HSE06 ΔSCF predicts that an O atom (bonded to 3 Si at 1.78 to 1.92 Å; 4.4 Å from the defect's centre; 1.7 Å into the amorphous SiO2 from the interface) at an O vacancy (charge +2; 5.2 Å into the amorphous SiO2 from the interface) in a stack of SiO$_{2}$ film on Si$_{3}$N$_{4}$ (remark: atoms' shifts narrowly missed their lab check; one small model of the interface; not converged with the cell's size) has a defect-induced shift in the O 1s binding energy of the same atom of 2.92 eV. LAK ΔSCF on r2SCAN geometries gives an O atom (of a hydroxyl; neighbours Zn at 1.96 Å (which has 5 O), Ga at 2.07 Å (4 O), Zn at 2.09 Å (4 O); H at 0.995 Å; 1.0 Å from the defect) at interstitial H (charge -1; as a hydroxyl; nearest metals Zn at 2.4 Å, In at 2.6 Å, Ga at 2.6 Å, Ga at 2.6 Å and Zn at 2.7 Å) in amorphous 1:3:6 indium-gallium-zinc oxide (remark: a learned potential made the glass; metals trap two of the electrons, and in HSE06 such forms are almost never as stable as charge +1; without the cell's charged background, about 0.2 eV higher per unit of positive charge) a ΔBE(O 1s) relative to the O mean in the defect-free film of 0.94 eV. PBEsol ΔSCF on HSE06 geometries predicts that an O atom (bonded to 1 Si at 1.62 Å and 1 Al at 1.70 Å with an angle of 136°; bonded to the added Al; at the Si/SiO2 interface at the channel's upper face) at a Si dangling bond (backed by two Si and one O) with Al in place of the Si (charge 0; 0.7 Å into the Si from the Si/SiO2 interface at the channel's upper face) in a stack of HfO$_{2}$/SiO$_{2}$ on a (001)-oriented silicon substrate (remark: atoms' shifts narrowly missed their lab check; one small model of the interface) has a ΔBE of O 1s (reference: mean line inside the a-SiO$_{2}$ on top of the channel, defect absent) of -1.60 eV, an initial-state (ground-state) contribution to the O 1s CLS vs. the mean line in defect-free amorphous SiO$_{2}$ on the upper face of the channel of -0.53 eV and a final-state effect on the O 1s core-level shift relative to the mean O 1s line of pristine amorphous SiO$_{2}$ on the channel's upper face of -1.07 eV. HSE06 ΔSCF on r2SCAN geometries predicts that N$_{i}$–Zr$_{Hf}$ in monoclinic HfO$_{2}$ (charge -1, on the O site with 3 Hf at 2.04 to 2.14 Å, atom: O with 1 N at 1.51 Å, 2 Hf at 2.10 to 2.30 Å and 1 Zr at 2.19 Å, 1.5 Å from the defect) (remark: such values missed their lab check) has a ΔE$_{B}$(O 1s) relative to the same site in the perfect lattice of 1.32 eV and an O 1s BE shift referenced to the mean over O sites in the pristine host of 1.06 eV. LAK ΔSCF on r2SCAN geometries gives an O atom (neighbours Ga at 1.82 Å (which has 4 O), Ga at 1.86 Å (4 O), Ga at 1.95 Å (6 O); 3.97 Å from the defect) at interstitial H (charge -1; as H on metal; nearest metals Ga at 1.5 Å, Ga at 2.5 Å, Ga at 2.8 Å, Ga at 3.2 Å and Ga at 3.4 Å) in amorphous Ga2O3 (remark: not checked against measurements; a learned potential made the glass; usually not the lowest form at this charge; without the cell's charged background, about 0.2 eV higher per unit of positive charge) a ΔBE(O 1s) relative to the O mean in the defect-free film of -0.57 eV. HSE06 ΔSCF predicts that an O atom (bonded to 2 Si at 1.72 to 1.75 Å and 1 Al at 1.99 Å; 5.5 Å from the defect's centre; 0.1 Å into the amorphous Al2O3 from the interface) at interstitial H (charge +1; 1.5 Å into the amorphous Al2O3 from the interface) in a stack of Al$_{2}$O$_{3}$/Si(001) stack (remark: atoms' shifts narrowly missed their lab check; one small model of the interface) has an O 1s chemical shift from the average binding energy in the bulk-like region of the amorphous Al$_{2}$O$_{3}$ in the absence of the defect of 1.17 eV. PBEsol ΔSCF on HSE06 geometries predicts that an O atom (bonded to 2 Si at 1.59 to 1.66 Å with an angle of 152°; 3.5 Å from the defect's centre; 0.7 Å into the Si from the interface) at P on Si's site with added H (charge +2; 2.7 Å into the Si from the interface) in a stack of SiO$_{2}$/Si(001) stack (remark: atoms' shifts narrowly missed their lab check; one small model of the interface; includes this model's interface dipole) has an O 1s chemical shift from the average binding energy in the bulk-like region of the amorphous SiO$_{2}$ in the absence of the defect of -0.16 eV, an oxygen 1s chemical shift excluding final-state screening, referred to the average photoemission line inside the amorphous SiO$_{2}$ film without the defect of 1.27 eV and a final-state term in ΔE$_{B}$(O 1s), taking the interior mean of the defect-free amorphous SiO$_{2}$ as zero of -1.43 eV. HSE06 ΔSCF on r2SCAN geometries predicts that Mg$_{Zr}$–C$_{O}$ in baddeleyite (ZrO$_{2}$) (charge -2, on the O site with 3 Zr at 2.05 to 2.16 Å, atom: O with 2 Zr at 2.01 to 2.14 Å and 1 Mg at 2.06 Å, 2.1 Å from the defect) (remark: such values missed their lab check) has a ΔE$_{B}$(O 1s) relative to the same site in the perfect lattice of -0.79 eV and an O 1s BE shift referenced to the mean over O sites in the pristine host of -1.04 eV. HSE06 ΔSCF on r2SCAN+rVV10 geometries gives an O atom (bonded to P, and to Ti of the surface) of intact adsorbed BuPO3H2 on hydroxylated anatase TiO2(001), with 4.7 terminal OH per nm² (coverage 0.78 per nm²) (remark: not checked against measurements; the real surface's full reconstruction is left out) a core-level O 1s binding-energy shift (relative to O bonded to P in gaseous BuPO3H2) of 0.36 eV. HSE06 ΔSCF on r2SCAN geometries predicts that a hydroxyl's O at interstitial H (charge -1; with two electrons trapped on metals) in amorphous InGaZnO$_{4}$ generated with a cooling rate of 3 K/ps (remark: a learned potential made the glass; without the cell's charged background, about 0.2 eV higher per unit of positive charge; some sites may ionize in a larger cell; some sites aren't minima in HSE06; most sites include a lasting rearrangement of the glass; most sites are probably less stable than at charge +1) has an O 1s BE shift vs. the defect-free film's O mean (average of 33 sites) of 1.05 eV, an O 1s core-level binding energy shift relative to the O average in the defect-free film (minimum over 33 sites) of -0.07 eV, an O 1s core-level shift (CLS) from the mean O 1s BE of the defect-free film, maximum across 33 sites of 2.19 eV, an O 1s XPS binding energy shift from the oxygen average of the defect-free film, mean of the 4 sites coordinated to 1 Ga and 1 Zn of 1.23 eV and an O 1s XPS binding energy shift from the oxygen average of the defect-free film, mean of the 4 sites coordinated to 2 In and 1 Zn of 1.39 eV. PBEsol ΔSCF on HSE06 geometries gives an O atom (bonded to 2 Si at 1.62 to 1.65 Å with an angle of 168°; 4.4 Å from the defect's centre; 0.5 Å into the amorphous Si4O5N2 from the interface) at an O vacancy with added H (charge 0; spin moment 1 μB; 0.3 Å into the amorphous Si4O5N2 from the interface) in a stack of Si$_{4}$O$_{5}$N$_{2}$/Si(001) stack (remark: atoms' shifts narrowly missed their lab check; one small model of the interface; the mean of any spin-split line) a defect-induced shift in the O 1s binding energy of the same atom of -0.02 eV. r2SCAN ΔSCF on r2SCAN+rVV10 geometries gives an O atom (in C4H11O3P; bonded to P, and to Si of the surface) of reacted BuPO3H2 (bonded to the surface, from which Cl came loose) on Si(100)-(2×1), with one Cl on each dimer atom (coverage 0.42 per nm²) (remark: not checked against measurements; other products may be lower) a core-level O 1s binding-energy shift (relative to O bonded to P in gaseous BuPO3H2) of 1.84 eV, an initial-state part of the O 1s shift (relative to O bonded to P in gaseous BuPO3H2) of 3.78 eV and a final-state (screening) part of the O 1s shift (relative to O bonded to P in gaseous BuPO3H2) of -1.94 eV.